Simulation summary

According to perturbation theory (r2SCAN), AgGaTeSe (Cc) has an ε$_{inf}$ specified in the AMSET settings of 8.9. At the perturbation theory (r2SCAN) level, BiRuTe (bismuth ruthenium telluride) (P2$_1$/c) (temperature: 600, bands: hse06, carriers: electrons, doping: 19) shows an ε$_{inf}$ specified in the AMSET settings of 25.3. According to perturbation theory (r2SCAN), AgZnGaS$_3$ (silver zinc gallium sulfide) (I$\bar{4}$2d) (temperature: 600, bands: hse06, carriers: electrons, doping: 19) has an ε$_{inf}$ specified in the AMSET settings of 6.0. At the perturbation theory (r2SCAN) level, Cu$_2$Al$_2$TeSe$_3$ (C2) shows an ε$_{inf}$ specified in the AMSET settings of 7.4. According to perturbation theory (r2SCAN), chalcopyrite BeSnAs2 (I-42d) has an ε$_{inf}$ specified in the AMSET settings of 11.5. According to perturbation theory (r2SCAN), CuBSeS (Cc) (temperature: 600, bands: hse06, carriers: holes, doping: 19) has an ε$_{inf}$ specified in the AMSET settings of 8.4. According to perturbation theory (r2SCAN), ordered GeSe$_{0.5}$S$_{0.5}$ (P2$_1$/m) has an ε$_{inf}$ specified in the AMSET settings of 11.8. At the perturbation theory (r2SCAN) level, AuScS2 (R-3m) shows an ε$_{inf}$ specified in the AMSET settings of 7.2. At the perturbation theory (r2SCAN) level, intermetallic Sr$_2$Sn (Pnma) shows an ε$_{inf}$ specified in the AMSET settings of 13.4. At the perturbation theory (r2SCAN) level, Bi$_2$SnS$_4$ (bismuth tin sulfide) (R$\bar{3}$m) shows an ε$_{inf}$ specified in the AMSET settings of 14.2. According to perturbation theory (r2SCAN), Mg$_2$BN$_2$Br (C2/c) has an ε$_{inf}$ specified in the AMSET settings of 3.5. At the perturbation theory (r2SCAN) level, ordered Mg$_{0.5}$Cd$_{0.5}$Se (Pna2$_1$) (temperature: 300, bands: hse06, carriers: holes, doping: 19) shows an ε$_{inf}$ specified in the AMSET settings of 5.1. At the perturbation theory (r2SCAN) level, Cu$_2$InGaS$_4$ (copper indium gallium sulfide) (I$\bar{4}$2m) shows an ε$_{inf}$ specified in the AMSET settings of 7.9. At the perturbation theory (r2SCAN) level, silver metagermanate (P2$_1$2$_1$2$_1$) shows an ε$_{inf}$ specified in the AMSET settings of 5.4. According to perturbation theory (r2SCAN), KAlSb4 (Pnma) (temperature: 600, bands: hse06, carriers: electrons, doping: 19) has an ε$_{inf}$ specified in the AMSET settings of 11.2. At the perturbation theory (r2SCAN) level, Sc$_2$GeTe$_4$ (C2/m) shows an ε$_{inf}$ specified in the AMSET settings of 15.2. At the perturbation theory (r2SCAN) level, CdGa$_4$As$_4$Se (R3m) shows an ε$_{inf}$ specified in the AMSET settings of 10.9. According to perturbation theory (r2SCAN), Sr$_3$Ga$_4$O$_9$ (strontium gallium oxide) (P$\bar{1}$) has an ε$_{inf}$ specified in the AMSET settings of 3.1. At the perturbation theory (r2SCAN) level, orthorhombic magnesium silicon nitride (temperature: 900, bands: hse06, carriers: holes, doping: 19) shows an ε$_{inf}$ specified in the AMSET settings of 4.1. According to perturbation theory (r2SCAN), Rb$_5$AgI$_4$ (rubidium silver iodide) (I4/mmm) has an ε$_{inf}$ specified in the AMSET settings of 3.1. At the perturbation theory (r2SCAN) level, CdIn2GeN4 (I-42m) shows an ε$_{inf}$ specified in the AMSET settings of 7.8. At the perturbation theory (r2SCAN) level, CdGaSbS (Pmn2$_1$) (temperature: 300, bands: hse06, carriers: holes, doping: 19) shows an ε$_{inf}$ specified in the AMSET settings of 9.2. At the perturbation theory (r2SCAN) level, HgCd$_4$Ga$_2$Se$_8$ (mercury cadmium gallium selenide) (I$\bar{4}$m2) (temperature: 600, bands: hse06, carriers: electrons, doping: 19) shows an ε$_{inf}$ specified in the AMSET settings of 7.1. At the perturbation theory (r2SCAN) level, Ca$_3$PbSe$_4$ (calcium lead selenide) (Pm$\bar{3}$m) shows an ε$_{inf}$ specified in the AMSET settings of 7.9. At the perturbation theory (r2SCAN) level, chalcopyrite lithium gallium ditelluride shows an ε$_{inf}$ specified in the AMSET settings of 6.6. According to perturbation theory (r2SCAN), Zn3Al2Se6 (R3) has an ε$_{inf}$ specified in the AMSET settings of 5.8. According to perturbation theory (r2SCAN), Hg$_2$Zn$_2$TeSe$_3$ (C2) has an ε$_{inf}$ specified in the AMSET settings of 9.4. At the perturbation theory (r2SCAN) level, trilithium antimonide (P6$_3$/mmc) shows an ε$_{inf}$ specified in the AMSET settings of 7.2. At the perturbation theory (r2SCAN) level, Bi2In4Se9 (P-3c1) shows an ε$_{inf}$ specified in the AMSET settings of 12.0. At the perturbation theory (r2SCAN) level, SrAlSiN3 (P21) shows an ε$_{inf}$ specified in the AMSET settings of 4.6. At the perturbation theory (r2SCAN) level, epsilon-indium(II) selenide (P$\bar{6}$m2) shows an ε$_{inf}$ specified in the AMSET settings of 7.2. According to perturbation theory (r2SCAN), ordered Hg$_{0.125}$Cd$_{0.875}$Te (F$\bar{4}$3m) has an ε$_{inf}$ specified in the AMSET settings of 8.1.